DFT results

[optB88-vdW] Si3CSn2 [Cm], (010) surface, 7.7 Å film (remark: doubtful: it includes the strain energy of another functional's geometry): surface energy = 1.14 J/m2
[SevenNet-l3i5 (machine-learned potential)] In4GeS3 [Pmmn], (100) surface, 8.3 Å film: surface energy = 0.10 J/m2
[GGA-PBEsol] Ti₃Cu₂Al₄ (110) [C2/m, No. 12], thickness t = 11.2 Å: surface energy = 2.11 J/m2
[BEEF-vdW] TaMnPt₂ (100) [I4/mmm, No. 139], thickness t = 3.9 Å (remark: doubtful: it includes the strain energy of another functional's geometry): surface energy = 2.15 J/m2
[r2SCAN+SOC] Ti3Mo2Zn [P4/mmm], (101) surface, 12.0 Å film (remark: doubtful: it includes the strain energy of another functional's geometry): surface energy = 2.36 J/m2
[optPBE-vdW] Rb₂PdH₂ (100) [I4/mmm, No. 139], thickness t = 10.6 Å (remark: doubtful: it includes the strain energy of another functional's geometry): surface energy = 0.57 J/m2
[HSE] Y₃Pt₂Si₃ (110) [Cmcm, No. 63], thickness t = 7.8 Å (remark: doubtful: it includes the strain energy of another functional's geometry): surface energy = 1.80 J/m2
[r²SCAN] BaRuCoO₅ (010) [C2/c, No. 15], thickness t = 9.3 Å (remark: doubtful): surface energy = 1.68 J/m2